Computed values

Ca2AgO6I in R3, Ag-site Pt, 1-in-4 replacement; PBEsol (remark: doubtful); substitution energy: 2.10 eV
ScRuGa3 in Pm-3m, Ga-site Zn (14-fold site), 1-in-18 replacement; HSE06 (remark: doubtful); substitution energy: 0.28 eV
TiPt2Se3Te3 in P3m1, Te-site Sb (site 1 of 3), 1-in-12 replacement; r²SCAN+D3(BJ); substitution energy: 0.20 eV
HfZr4MoN6 in P3m1, Zr-site Pb (site 1 of 4), 1-in-16 replacement; WC (remark: doubtful: it includes the strain energy of another functional's geometry); substitution energy: 6.10 eV
Ca2Pt3CuGa4 in P-4m2, Ca-site Sc, 1-in-8 replacement; r2SCAN; substitution energy: 0.35 eV
Nb3WV2C6 in Pm, Zr substituting for Nb (site 3 of 3), 1 in 6; HSE06; substitution energy: -0.70 eV
post-perovskite MgSiO3, Si-site Pb, 1-in-6 replacement; HSE06 (remark: doubtful: it includes the strain energy of another functional's geometry); substitution energy: 7.97 eV
Ta4CN3 in P-6m2, N-site As (site 1 of 2), 1-in-12 replacement; MACE-MPA-0 (machine-learned potential); substitution energy: 4.58 eV